{"formula": "V_N carrying 2 extra H atoms near the Si3N4 interface with the polar faces of Al0.25Ga0.75N", "case": "a-Si3N4, 1.2 Å from interface 1 on metal-polar Al0.25Ga0.75N(0001)", "xc": "TASK", "remark": "one site in one model; one charge is only metastable; the same calculation in HSE06 missed its lab check", "(+1/0) charge transition level above the VBM of Al0.25Ga0.75N [eV]": 3.73}
{"formula": "an Al vacancy near the interface of SiO2 on the polar faces of Al0.25Ga0.75N", "case": "3.1 Å into the Al0.25Ga0.75N from interface 1, the metal face, (0001), of Al0.25Ga0.75N against SiO2, at a site bonded to 4 N", "xc": "TASK", "remark": "one site in one model; includes a wider rearrangement of the stack; not converged with the cell's size; the same calculation in HSE06 missed its lab check", "(-2/-3) charge transition level above the VBM of Al0.25Ga0.75N [eV]": 1.64}
{"formula": "an N vacancy near the interface of Al2O3 on Al0.25Ga0.75N(0001)", "case": "1.5 Å into the Al0.25Ga0.75N from interface 1, the Ga face, (0001), of Al0.25Ga0.75N against Al2O3", "xc": "TASK", "remark": "one site in one model; one charge is only metastable; the same calculation in HSE06 missed its lab check", "(-1/-2) charge transition level above the VBM of Al0.25Ga0.75N [eV]": 4.01, "(-2/-3) charge transition level above the VBM of Al0.25Ga0.75N [eV]": 3.98}